Computed values

formula & space group & system & theory & remark & result \\
\hline
WSe3 & P-421m & - & GGA-PBE & - & volume 43.5 Å³/atom \\
Mn₂CoNiGe₂ & P6̄m2 & - & DFT-LDA & - & density of states within about 0.2 eV of the Fermi level 0.845 states/eV per atom; spin polarisation near the Fermi level -16.98 %; largest spin moment on one atom 2.289 μB \\
MgNb₂O₆ & Cmmm & - & GGA-PBEsol & doubtful: it includes the strain energy of another functional's geometry & energy relative to the P-421m order 33.39 meV/atom \\
Pb₂ZrTiO₆ & Pmm2 & -2.4% (010) biaxial strain & r²SCAN+rVV10 & doubtful & mean electron effective mass 1.21 m_e \\